According to ωB97M-V//r2SCAN+rVV10, the etch step (*O)2Si(OH)2 + HF(g) + NH3(g) → (*O)SiF(OH)2 + *OH + NH3(g) (HF breaking the Si-O back bond, with NH3 as the proton's relay) on a-SiO2 surface, OH coverage 4.1 nm⁻² (at a site where one Si atom starts bonded to O at 1.60, O at 1.63, O at 1.64, O at 1.64 Å, 1.45 nm² cell) (remark: r2SCAN+rVV10 missed its lab check on barriers; a better way to the gas may need less; a higher saddle may lie on the way; one patch of a glass that a learned potential made; one site of one small amorphous model; the saddle covers only a later part of the step; the surface is metastable, as it has a lower form) has a maximum energy climb along the path through desorption, from any state to a later one of 1.10 eV.